Within r²SCAN on r²SCAN+rVV10 geometries, a surface Hf atom (bonded to 6 O, and to Cl of the adsorbate; 1.3 Å below the adsorbate-free surface's top heavy atom) beside the adsorbed product of the step MoO2Cl2 → MoO2Cl* + Cl* on pristine (-111) facet of m-HfO2 (0.76 nm⁻² coverage) (remark: the product may have lower forms) is found to have an atoms-in-molecules (AIM) charge on Hf in the ground state of 2.62 e and an atoms-in-molecules (AIM) charge on Hf with the core vacancy present and its charge counted of 2.74 e.